First-principles data

We ran RPBE ΔSCF on r2SCAN+rVV10 geometries on a surface Ta atom (bonded to 5 N, and to Cl of the adsorbate; 0.5 Å below the adsorbate-free surface's top heavy atom) beside reacted SiMe3Cl (split into C3H9Si (on Ta) and Cl (on Ta)) on uncovered, distorted (100) face of TaN in its cubic phase (areal coverage of 0.65 per square nanometer) (remark: its lab check passed, but had no case like this; the thin slab distorts; the surface is metastable, as it has a lower form; the slab is probably too thin, so it may be 0.4 eV off; its calibration, in a metal, may not carry over; other products may be lower) and found that its binding energy E<sub>b</sub> of the tantalum 4f7/2 level with respect to the Fermi energy after calibration to one experimental line is 23.89 eV.